First-principles data

Q: What does r²SCAN give for LaCrAsO in P4/nmm?
A: The formation energy is -2.03 eV/atom.

Q: What does r²SCAN give for K2YNb5O15 in Cmmm?
A: The formation energy is -2.98 eV/atom.

Q: What does r²SCAN give for monoclinic GaAlS3 in Cc?
A: The formation energy is -1.03 eV/atom.

Q: What does r²SCAN give for Na3PaF8 in I4/mmm?
A: The formation energy is -3.61 eV/atom.

Q: What does r²SCAN give for CoGa2Se4 in I-4?
A: The formation energy is -0.61 eV/atom.

Q: What does r²SCAN give for La2AuP2O in C2/m?
A: The formation energy is -1.96 eV/atom.

Q: What does r2SCAN+U give for K2NiF4-type K2MnF4?
A: The formation energy is -3.01 eV/atom.

Task: estimate the r²SCAN result for orthorhombic CuSeO4 in Pnma.
Answer: formation energy -0.69 eV/atom
When CuSeO4 (phase not stated) is measured, the formation enthalpy is -114.36 kcal/mol (298 K).

Q: What does r²SCAN give for monoclinic InIrO4 in P21/c?
A: The formation energy is -1.22 eV/atom.

Task: estimate the r2SCAN+U result for triclinic CuCr2O6 in P-1.
Answer: formation energy -1.53 eV/atom

Q: What does r2SCAN+rVV10 give for triclinic PdAuF6 in P-1?
A: The formation energy is -1.28 eV/atom.

Q: What does r²SCAN give for monoclinic LaTaO4 in C2/c?
A: The formation energy is -3.52 eV/atom.

Task: estimate the r2SCAN+rVV10 result for orthorhombic K2PrCl5 in Pnma.
Answer: formation energy -2.57 eV/atom

Task: estimate the r²SCAN result for orthorhombic RbIn(SeO3)2 in Pnma.
Answer: formation energy -1.38 eV/atom

Q: What does r2SCAN+rVV10 give for WCl6 in P-3m1?
A: The formation energy is -1.12 eV/atom.
When WCl6 (R-3) is measured, the formation enthalpy is -0.8921 eV/atom (298 K).

Q: What does r2SCAN+rVV10 give for rhombohedral Sn2O3 in R-3?
A: The formation energy is -1.67 eV/atom.

Q: What does r²SCAN give for rhombohedral YAg6F12 in R-3?
A: The formation energy is -1.90 eV/atom.

Q: What does r²SCAN give for Cr2As in P-62m?
A: The formation energy is -0.18 eV/atom.

Task: estimate the r²SCAN result for monoclinic Ag2PO3F in C2/c.
Answer: formation energy -1.59 eV/atom

Q: What does r2SCAN+U give for tetragonal AlV2O4 in I41/amd?
A: The formation energy is -2.77 eV/atom.

Q: What does r²SCAN give for triclinic CuGeF6 in P-1?
A: The formation energy is -2.34 eV/atom.

Q: What does r2SCAN+rVV10 give for monoclinic IrSbSe4 in C2/m?
A: The formation energy is -0.36 eV/atom.

Task: estimate the r²SCAN result for tetragonal NdRuAsO in P4/nmm.
Answer: formation energy -2.02 eV/atom

Task: estimate the r2SCAN+U result for Ni2PdF6 in P-31m.
Answer: formation energy -2.00 eV/atom

Q: What does r²SCAN give for orthorhombic RhSe2 in Pnma?
A: The formation energy is -0.52 eV/atom.

Q: What does r²SCAN give for MnRh2S4 in Fd-3m?
A: The formation energy is -0.77 eV/atom.

Task: estimate the r2SCAN+rVV10 result for orthorhombic Ba2OI2 in Ibam.
Answer: formation energy -2.51 eV/atom

Task: estimate the r²SCAN result for Ho2Be2SiO7 in P-421m.
Answer: formation energy -3.48 eV/atom

Q: What does r2SCAN+rVV10 give for BaSrSiS4 in P21/m?
A: The formation energy is -1.89 eV/atom.

Q: What does r2SCAN+U give for triclinic Ba2NiTe4O10Cl2 in P-1?
A: The formation energy is -1.76 eV/atom.

Q: What does r2SCAN+rVV10 give for Ga4BiAs3 in P-43m?
A: The formation energy is -0.27 eV/atom.

Task: estimate the r2SCAN+rVV10 result for triclinic Er6CoBr10 in P-1.
Answer: formation energy -1.76 eV/atom